Simulation summary

a BePd contact on ZnO(000-1) was studied in r2SCAN, where its interface energy equals -2.00 J/m².

a WRh3 contact on Ge(100) was studied in r2SCAN, where its interface energy equals 0.03 J/m².

a HfNi2Si2 contact on InAlAs2(001) was studied in r2SCAN, where its interface energy equals 0.87 J/m².

a TiCu contact on GaP(110) was studied in r2SCAN, where its interface energy equals -0.38 J/m².

Within r2SCAN, a NiGa contact on BAs(110) is found to have an interface energy of 1.19 J/m².

a ZrRh3 contact on GaN(0001) was studied in r2SCAN, where its interface energy equals 1.24 J/m².

a C49-TiSi2 contact on Si(111), with segregated Ge was studied in r2SCAN, where its interface energy equals 1.37 J/m².

Within r2SCAN, a PtSi contact on Si(100) is found to have an interface energy of 0.83 J/m².

a ZrAg contact on AlGaN2(10-10) was studied in r2SCAN, where its interface energy equals -1.00 J/m².

a Ni3B contact on GaP(110) was studied in r2SCAN, where its interface energy equals 0.74 J/m².

Within r2SCAN, a ZrRu2 contact on α-Ga2O3(0001) is found to have an interface energy of -1.53 J/m².

Within r2SCAN, a ScNiGa2 contact on AlGaN2(10-10) is found to have an interface energy of -0.57 J/m².